| Compound | Symmetry | System | Functional | Remark | Result |
|---|---|---|---|---|---|
| Bi2RuVO6 | P4/mmm | - | PBEsol+U+D3(BJ) | doubtful | density of electronic states g(E) within roughly 0.2 eV on either side of the Fermi level 0.426 states/eV per atom; spin polarization near the Fermi level 65.86 %; maximum local spin moment 1.259 μB |
| titanium(III) oxychloride (TiOCl) | Pmmn | biaxial ε∥ = -3%, (001) plane | DFT-LDA | - | density of electronic states g(E) within roughly 0.2 eV on either side of the Fermi level 0.433 states/eV per atom; ⟨σ∥⟩ (tension positive) -7.473 GPa |
| ZrTiCo2Si4 | Pm | +3% biaxial strain in the (100) plane | DFT (PBE) | - | density of electronic states g(E) within roughly 0.2 eV on either side of the Fermi level 0.548 states/eV per atom |
| CrFeBSb | Pmn2_1 | - | r2SCAN meta-GGA | - | density of electronic states g(E) within roughly 0.2 eV on either side of the Fermi level 0.400 states/eV per atom; spin polarization near the Fermi level 6.14 %; maximum local spin moment 2.617 μB |
| α-molybdenum disilicide | - | at 16 gigapascals | DFT (PBEsol) | - | density of electronic states g(E) within roughly 0.2 eV on either side of the Fermi level 0.084 states/eV per atom |
| CrSi | P213 | +3% biaxial strain in the (001) plane | DFT (PBEsol) | - | density of electronic states g(E) within roughly 0.2 eV on either side of the Fermi level 1.147 states/eV per atom; E_strain 27.66 meV atom⁻¹; ⟨σ∥⟩ (tension positive) 11.81 GPa |
| TaTiSi4 | Amm2 | - | DFT (PBE) | - | density of electronic states g(E) within roughly 0.2 eV on either side of the Fermi level 0.429 states/eV per atom |
| CoSe | P63/mmc | at 3 GPa | PBE+SOC | - | density of electronic states g(E) within roughly 0.2 eV on either side of the Fermi level 0.882 states/eV per atom; mean carrier speed at the Fermi energy 3.525 10⁵ m/s |
| Tl | Im-3m | - | DFT (PBEsol) | - | density of electronic states g(E) within roughly 0.2 eV on either side of the Fermi level 0.446 states/eV per atom; mean carrier speed at the Fermi energy 12.87 10⁵ m/s; polarization-averaged intraband plasma energy 8.704 eV; direction-averaged ρλ 9.078 10⁻¹⁶ Ω m²; energy relative to hcp 5.03 meV atom⁻¹ |
| VWS2Se2 | - | sheet, on the lattice of NbWS2Se2 | DFT (PBEsol) | - | density of electronic states g(E) within roughly 0.2 eV on either side of the Fermi level 0.528 states/eV per atom |
| CdI2-type palladium ditelluride | - | - | r2SCAN+rVV10 | - | density of electronic states g(E) within roughly 0.2 eV on either side of the Fermi level 0.465 states/eV per atom; mean carrier speed at the Fermi energy 6.779 10⁵ m/s |
| CaHgH3F | Amm2 | - | PBE+D3 | - | density of electronic states g(E) within roughly 0.2 eV on either side of the Fermi level 0.148 states/eV per atom |
| Ti2NbN3 | P-3m1 | biaxial ε∥ = +2.4%, (0001) plane | DFT (PBE) | - | density of electronic states g(E) within roughly 0.2 eV on either side of the Fermi level 0.487 states/eV per atom; ⟨σ∥⟩ (tension positive) 10.31 GPa |
| TiNbGe2Si2 | C2 | - | LDA (VWN) | - | density of electronic states g(E) within roughly 0.2 eV on either side of the Fermi level 0.279 states/eV per atom |
| ZrTiWSi6 | P2 | biaxial ε∥ = +1.5%, (001) plane | rev-vdW-DF2 | - | density of electronic states g(E) within roughly 0.2 eV on either side of the Fermi level 0.266 states/eV per atom |
| PtPdNi2Si4 | Pm | biaxial ε∥ = +1.6%, (001) plane | DFT (PBEsol) | - | density of electronic states g(E) within roughly 0.2 eV on either side of the Fermi level 0.254 states/eV per atom; E_strain 5.971 meV atom⁻¹; ⟨σ∥⟩ (tension positive) 4.283 GPa |
| Pt2NiCd | C2/m | biaxial ε∥ = +0.5%, (010) plane | DFT (PBE) | - | density of electronic states g(E) within roughly 0.2 eV on either side of the Fermi level 1.082 states/eV per atom; mean carrier speed at the Fermi energy 3.032 10⁵ m/s; E_strain 0.702 meV atom⁻¹; ⟨σ∥⟩ (tension positive) 1.347 GPa |
| scandium antimonide (ScSb) | Fm-3m | lattice fixed to that of ScSe | DFT-LDA | - | density of electronic states g(E) within roughly 0.2 eV on either side of the Fermi level 0.176 states/eV per atom; mean carrier speed at the Fermi energy 7.963 10⁵ m/s; VRH shear modulus G 58.92 GPa; modulus of elasticity (Hill average) 158.8 GPa; c11 426.6 GPa; c12 46.40 GPa |
| NbWMo2 | Fm-3m | - | DFT (PBE) | - | density of electronic states g(E) within roughly 0.2 eV on either side of the Fermi level 0.496 states/eV per atom; mean carrier speed at the Fermi energy 6.871 10⁵ m/s |
| LuNbSe4 | P-6m2 | - | DFT-LDA | - | density of electronic states g(E) within roughly 0.2 eV on either side of the Fermi level 1.042 states/eV per atom |
| HfZrNiSi2 | I-4m2 | - | DFT (PBEsol) | - | density of electronic states g(E) within roughly 0.2 eV on either side of the Fermi level 0.854 states/eV per atom |
| tantalum diselenide (TaSe2) | P6_3/mmc | - | DFT (PBE) | - | density of electronic states g(E) within roughly 0.2 eV on either side of the Fermi level 0.812 states/eV per atom |
| ScVCl6 | P-31m | - | PBE+D3(BJ) | - | density of electronic states g(E) within roughly 0.2 eV on either side of the Fermi level 0.735 states/eV per atom; spin polarization near the Fermi level 100 %; maximum local spin moment 1.627 μB |
| NiCu4 | C2/m | +1% (100) biaxial strain, out-of-plane dimension fixed | DFT-LDA | - | density of electronic states g(E) within roughly 0.2 eV on either side of the Fermi level 0.437 states/eV per atom; E_strain 2.727 meV atom⁻¹; ⟨σ∥⟩ (tension positive) 4.274 GPa |